Calculated properties

crystal	symmetry	functional	computed band gap [eV]
Zr3Pd4Si4	Immm	r2SCAN	0.0